Calculated properties

a layer of F adatoms on the stepped Ir(211) face (5.5 F/nm²) was studied in rev-vdW-DF2 (remark: this method missed its lab check on pure metals), where its mean adsorption energy per adsorbed F atom with respect to gaseous HF minus 0.5 H2, negative = exothermic equals -0.23 eV.